Task: estimate the PBEsol+SOC result for Fe₂Ru₃Co₄Ni [Pm, No. 6] (remark: doubtful: the cell and its end members may not have kept one structure).
Answer: energy of mixing from Fe5Co4Ni and Ru5Co4Ni in the P4/m structure 65.29 meV/atom